First-principles data

According to HSE06 on r²SCAN geometries, an O atom (bonded to 1 In, 2 Ga and 1 Zn; 3.66 Å from the defect) at interstitial H (charge -1; as H on metal; nearest metals Zn at 1.8 Å, In at 2.0 Å, Zn at 2.6 Å, Ga at 2.8 Å and Ga at 2.9 Å) in amorphous oxide with a metal composition of In:Ga:Zn = 1:3:2 (remark: such values missed their lab check; a learned potential made the glass; usually not the lowest form at this charge) has a quadrupole coupling C_Q of ¹⁷O of -2.23 MHz.

According to r²SCAN+rVV10, the reaction Ga(CH3)3(g) → Ga(CH3)2* + CH3* (dissociative adsorption; Ga(CH3)2 goes to the Ge rest atom and CH3 to the Ge adatom) at an adatom and the nearest rest atom (bare Ge and bare Ge) on clean germanium (111) surface with a 2×2 array of adatoms (in-plane supercell area 1.66 nm²) has a length of the new Ga-Ge bond in the product of 2.44 Å and a length of the new C-Ge bond in the product of 1.98 Å.

According to RPBE//r²SCAN+rVV10, the reaction Br(g) → Br(surface) on Br adsorbed on clean Al(100), coverage 9.4 nm⁻² (1.27 nm² slab cell) (remark: r2SCAN+rVV10 missed its lab check; a rebuilt layer, which a real surface needn't reach) has a mean reaction energy (from zero up to this coverage) of -2.62 eV.

At the HISS level, a complex of a Si vacancy and substitutional P on the Si site in quartz (silicon dioxide) (space group P3₂21) (total magnetic moment 1 μB for q = -2 and 0 μB for q = -3, metastable configuration at q = -2) (remark: one charge is never the lowest (negative U); an unsure charge correction; such values missed their lab check) shows a relaxation energy (charge -2, from the geometry of charge -3) of 1.45 eV, a Huang Rhys factor (charge -2, from the geometry of charge -3) of 48, an effective phonon energy (charge -2, along the -2/-3 configuration coordinate) of 25 meV, a relaxation energy (charge -3, from the geometry of charge -2) of 1.47 eV, a Huang Rhys factor (charge -3, from the geometry of charge -2) of 46 and an effective phonon energy (charge -3, along the -2/-3 configuration coordinate) of 26 meV.

According to HSE06-D3(BJ)//r²SCAN+rVV10, the reaction Hf(NEtMe)4 → Hf(NEtMe)3* + NEtMe* (dissociative adsorption) on monoclinic-phase HfO₂(-111) with no adsorbates (in-plane supercell area 1.31 nm²) (remark: r2SCAN+rVV10 missed its lab check on barriers; a higher saddle may lie on the way; a lower path may exist; crowded by its periodic images; the saddle covers only a later part of the step; the saddle covers only part of the step) has a reverse barrier of 0.61 eV.

According to LC-ωPBE-D3(BJ)/SMD//B3LYP-D4, the aqueous oxidation of the Si-H bond of SiH2(NH2)-H (a cluster model of hydrogen-rich nitride or polysilazane) by peracetic acid (reactants plus 3 explicit H2O, etchant conc. 1 M, multistep oxidative route) (remark: this method missed its lab check; the change with temperature is unreliable; probably overstates the barrier, as another protonated group would leave first) has a log10 of the Eyring rate per bond in s⁻¹ (80 °C, 1 mol/L of etchant) of 0.4.

According to r²SCAN+rVV10, the band of the symmetric Si-Cl stretch of Cl bonded to Si (mixed with the Si-Si stretch of Si bonded to three Cl and Si; the higher in wavenumber of 2 such; one mode per cell) at the reacting site after the step SiCl4(g) → SiCl3* + Cl* (at two bonded surface atoms (bare Si and bare Si)) on otherwise H-saturated Si(110) surface (1.3 nm² per periodic cell) (remark: the product may have lower forms) has a mean length of the stretching bonds of 2.048 Å, a Cartesian force constant between the bond's two atoms (along the bond) of 14.5 eV/Å² and a share of the named motion in the band of 53 %.

At the hybrid DFT (HSE06) level, a complex of an O vacancy and substitutional Cu on the Zn site in zinc(II) oxide (overall spin moment 1 μB when the defect charge is +2, 0 μB when it is +1) (remark: from an extrapolated curve; such barriers missed their lab check, and real ones can be far lower) shows a classical capture barrier from the configuration-coordinate curves (hole capture at charge +1) of 0.15 eV.

At the DD-PBE0 level, the F dopant at the O site of amorphous In-Ga-O with cation ratio In:Ga = 1:1 (O site, originally CN = 3 with r(O–In) = 2.05, 2.06, 2.09 Å) (remark: a learned potential made the glass; not checked against measurements; one site in one model) shows a Fermi level, counted upwards from the conduction band minimum, at which the ion takes two electrons and parts into a neutral O vacancy and a distant ion (charge +1) of -0.02 eV.

According to ωB97M-V/C-PCM//B3LYP-D4, the reaction in which HF₂⁻, accompanied by NH₄⁺, splits the Si–N bond of the silicon nitride model fragment Si(NH₂)₂F-NHSiH₃ in an aqueous medium (associative route in 1 M pre-associated etchant with 3 extra explicit solvent waters) (remark: this method missed its lab check) has a Gibbs energy of the reactant complex relative to the separated reactants (25 °C) of 34.7 kJ/mol, a Gibbs energy of the first intermediate relative to the separated reactants (adduct, 25 °C) of -15.9 kJ/mol, a Gibbs energy of the second intermediate relative to the separated reactants (adduct, 25 °C) of -9.0 kJ/mol, a Gibbs energy of the third transition state relative to the separated reactants (Si-O forms, 25 °C) of 3.1 kJ/mol and a Gibbs energy of the third intermediate relative to the separated reactants (adduct, 25 °C) of -45.5 kJ/mol.

At the HSE06 ΔSCF on r²SCAN geometries level, an In atom (with a share of the trapped electrons; neighbours O at 2.13, 2.19, 2.19 and 2.22 Å; nearest metal In at 3.01 Å; 1.68 Å from the defect) at an O vacancy (charge 0; the missing O was bonded to 3 In; nearest metals In at 1.7 Å, In at 1.9 Å, In at 2.0 Å, In at 3.6 Å and Zn at 3.7 Å) in amorphous oxide with a metal composition of In:Ga:Zn = 3:1:1 (remark: not checked against measurements; a learned potential made the glass) shows a core-level In 3d binding-energy shift (relative to its element's mean in the defect-free film) of -0.10 eV.

At the HSE06 ΔSCF level, a Si atom (bonded to 4 Si at 2.34 to 2.63 Å; 2.1 Å from the defect's centre; 3.5 Å into the Si0.75Ge0.25 from the interface) at a Ge vacancy (charge 0; 2.1 Å into the Si0.75Ge0.25 from the interface) in a stack of SiO₂ on Si₀.₇₅Ge₀.₂₅(001) pseudomorphic to Si (remark: atoms' shifts narrowly missed their lab check; one small model of the interface; the alloy is an ordered stand-in; the frozen core made Si's shifts 12% too large in test molecules) shows a core-level Si 2p binding-energy shift (relative to the mean line inside the Si0.75Ge0.25 without the defect) of -0.43 eV.

According to HISS, an O dangling bond (backed by one Al and one H) with F in place of the O near the interface of amorphous Al2O3 on monolayer WSe2 (depth in a-Al₂O₃ = 0.8 Å, relative to interface 2) (remark: one site in one model; includes a wider rearrangement of the stack; its depth differs with its charge; not checked against measurements) has a passivation reaction energy (negative if exothermic) exchanging atoms with F2 molecules and O2 molecules (Fermi level at mid-gap of monolayer WSe2) of -2.09 eV.

According to HSE06+rVV10 on r²SCAN+rVV10 geometries, Re single atom on defective free-standing 1H-WSe₂ monolayer with a four-atom vacancy (1 W + 3 neighbouring Se) cut from the upper side (relaxed adsorption geometry, approach from above, periodic sheet of 77 atoms) has a highest filled level relative to the vacuum (on the atom's side) of -5.51 eV and a lowest empty level relative to the vacuum (on the atom's side) of -4.62 eV.

According to r²SCAN on r²SCAN+rVV10 geometries, a C atom (bonded to H, 2 C and Co, and to Si of the surface) of intact adsorbed CoCp(CO)2 on bare NiSi(010), in the setting Pnma, whose b is the shortest axis (coverage 0.89 per nm²) (remark: the thin slab distorts; the surface is metastable, as it has a lower form; partly dissociated, with a bond stretched by over 18%) has a Bader charge of C (ground state) of -0.34 e, a Bader charge of C (with the core hole, counting its charge) of -1.14 e and an adsorbate's gain of Bader electrons with the core hole (which overstates the charge transfer) of 0.86.

At the rev-vdW-DF2 level, SiHCl3 adsorbed on bare Pd(111) (coverage 0.95 per nm², intact) (remark: the same calculation in r2SCAN+rVV10 missed its lab check; at best metastable, as a reacted form is lower in r2SCAN+rVV10) shows an adsorption energy (negative if bound) of -0.61 eV.

At the rev-vdW-DF2 level, SiH₃ adsorbed on the CO-precovered Si-terminated Mo₃Si(110) surface (3.0 CO/nm²) (slab cell with a surface area of 1.35 nm²) shows a net Bader charge on the adsorbate of -0.29 e, a work function change on adsorption of -0.17 eV and a highest harmonic wavenumber of the adsorbate of 2195 cm-1.

According to HSE06 (relaxed in HSE06) + transition-state theory with r²SCAN prefactors, amorphous indium gallium zinc oxide (In:Ga:Zn = 1:4:1 in atomic ratio) with interstitial hydrogen (S5 (174-atom structural model)) (remark: a learned potential made the glass; the activation energy is too high, to judge by measurements) has a log10 of the diffusivity's Arrhenius prefactor in cm²/s (charge +1, 100 to 400 °C) of -0.9.

At the r²SCAN+rVV10//rev-vdW-DF2 level, CH₂OH* on Rh(111) bearing 2.5 pre-adsorbed N,N′-dimethylacetamidinate (Me-amd) ligands per nm² (1.57 nm² cell, Me-amd: N,N'-dimethylacetamidinate) (remark: the same calculation in rev-vdW-DF2 missed its lab check on clean surfaces; the slab's lower magnetic state isn't used; the clean surface's cell may differ in width) shows a change in adsorption energy from the clean surface (positive if weaker) of 0.00 eV.

According to ωB97X-D3(BJ), the transition state of the gas-phase silylation Ru(acac)2(CO)2 + SiH2Cl2 → Ru(SiHCl2)(acac)(CO)2 + Hacac (singlet path; Hacac: acetylacetone (enol), acac: acetylacetonate) has a Ru-O distance (breaking bond) of 2.06 Å, a Ru-O Mayer bond order (breaking bond) of 0.49, a H-Si distance (breaking bond) of 1.81 Å, a H-Si Mayer bond order (breaking bond) of 0.28, a Ru-Si distance (forming bond) of 2.42 Å and a Ru-Si Mayer bond order (forming bond) of 0.76.

At the hybrid DFT (HSE06) level, Ru on Ti's site in rutile TiO2 (space group P42/mnm) (charge +1, spin 3/2, about D2h symmetry, nucleus: O with 3 Ti at 1.95 to 1.97 Å, 3.55 Å from the atom with the most spin, mean of 4 alike) shows a principal ¹⁷O hyperfine value (smallest in size) of 0.18 MHz, a principal ¹⁷O hyperfine value (middle in size) of -0.31 MHz, a principal ¹⁷O hyperfine value (largest in size) of -0.77 MHz and a core-polarization part of the isotropic ¹⁷O hyperfine coupling of 0.24 MHz.

According to r²SCAN+rVV10, the reaction Si-N + H2 → Si-H + H-N of one molecule with one Si-N bond in hydrogenated amorphous silicon carbonitride (a-SiCN:H, 21 at.% H, Si₄₆N₃₂C₂₆H₂₈ cell) (at one 1.84 Å bond picked for a low product, with the attacked Si bonded to 1 N and 3 C, and the leaving N to 3 Si at angles of 84° and 132° to the bond) (remark: this method missed its lab check on reaction energies; the glass is a bond-switching model; this glass's gap and easiest reactions may be those of defects) has a reaction energy (from the free gas and the empty glass, negative if favourable) of -0.89 eV.

According to HSE06 on r²SCAN geometries, an H atom (of a hydroxyl; nearest O at 1.011 and 1.63 Å; its O has Ga at 1.95 Å (which has 5 O), In at 2.15 Å (6 O)) at interstitial H (charge -1; as a hydroxyl; nearest metals Ga at 2.3 Å, In at 2.7 Å, Zn at 2.7 Å, In at 2.9 Å and In at 3.0 Å) in amorphous In-Ga-Zn oxide (In:Ga:Zn = 2:1:3) (remark: such values missed their lab check, which had only other elements; a learned potential made the glass; the structure isn't a minimum in HSE06; it may ionize in a larger cell; metals trap two of the electrons, and in HSE06 such forms are almost never as stable as charge +1) has a quadrupole coupling C_Q of ²H of 0.168 MHz and a field-gradient asymmetry η of 0.12.

At the PBEsol ΔSCF on r²SCAN+rVV10 geometries level, an O atom (bonded to C; O-C 1.14 Å; one of 2 alike) of intact adsorbed W(CO)6 on clean GaN(10-10) surface (surface concentration Γ = 1.01 nm⁻²) (remark: its lab check passed, but had no case like this; at best metastable, as a reacted form is lower; less sure, as electrons probably drifted into a level that the hole pulls down) shows a core-level O 1s binding energy (from the vacuum level of the adsorbate-free surface, calibrated to one measured line) of 539.15 eV.